Computed values

CuIn0.75Al0.25S2 in I-42d, No. 122, randomly mixed alloy by r²SCAN → E_form -0.7 eV/atom
Cs2RbFe(CN)6 in P21/c, No. 14, (010) surface plane, top layer N (out of CN2), then CN (out of CN2), C, Cs, N, C, RbFe, C, N, Cs, C, CN2, CN2 and C by r²SCAN → energy of occupied surface states above the valence band maximum 0.40 eV, mean tensile surface stress (τ11 + τ22)/2 -0.1 N/m